First-principles data

Task: estimate the r²SCAN result for orthorhombic Sr4Pt3Si in Pmm2.
Answer: second-order elastic constant C11 77.5 GPa, second-order elastic constant C12 36.7 GPa, second-order elastic constant C13 40.2 GPa, second-order elastic constant C22 70.9 GPa, second-order elastic constant C23 35.8 GPa and second-order elastic constant C33 67.0 GPa

Q: What does r²SCAN give for HoRh2 in Fd-3m?
A: The real relative permittivity (n² − k²) at 633 nm is -13 and the ε2 at 633 nm is 26.

Q: What does r²SCAN give for tetragonal Ti2Mn2RhIrGa2 in P-4m2?
A: The average volume per atom is 14.4 A^3/atom.

Q: What does r²SCAN give for tetragonal FeNi5Pd2 in I4/mmm?
A: The formation enthalpy is -0.04 eV atom⁻¹.

Task: estimate the r²SCAN result for monoclinic Ca2CuIrO6 in C2/m.
Answer: modulus of rigidity 34.4 GPa, elastic modulus 93.4 GPa, Poisson's ratio σ 0.36, ρ_calc 6.05 g/cm3, bulk modulus 83.7 GPa and universal anisotropy 6.2

Q: What does r2SCAN+rVV10 give for tetragonal K2PtCl4 in P4/mmm?
A: The slope of Eg versus pressure is -98.8 meV/GPa, the calculated band gap volume deformation potential is 1.72 eV, the calculated logarithmic volume derivative of the minimum direct bandgap is 0.93 eV and the bulk modulus is 17.4 GPa.

Q: What does r²SCAN give for BaGdCuO2(BO3) in P4bm?
A: The convex hull distance ΔE_hull is 0.0 meV/atom, the cohesion energy is 6.09 eV atom⁻¹ and the ρ_calc is 6.70 g/cm3.

Task: estimate the r²SCAN result for hexagonal CaLaPd8B2 in P6/mmm.
Answer: width of the photon-energy range with hyperbolic dispersion 0.00 eV and average interband dielectric loss factor ε″ over the 800–2500 nm band 36